DFT results

formula; system; method; remark; E(+2/0) − E_v, orthorhombic Hf0.5Zr0.5O2 [eV]; E(0/-2) − E_v, orthorhombic Hf0.5Zr0.5O2 [eV]
O interstitial defect in the vicinity of the orthorhombic Hf0.5Zr0.5O2(100)/a-Al2O3 interface; 0.6 Å into the orthorhombic Hf0.5Zr0.5O2 from interface 1, bonded to 1 Al + 1 Hf + 1 O + 1 Zr at charge +2, bonded to 1 Al + 1 Hf + 1 Zr at charge -2; TASK; "one site in one model; the defect moves or rebonds away from this site; the same calculation in HSE06 missed its lab check"; 0.69; 1.51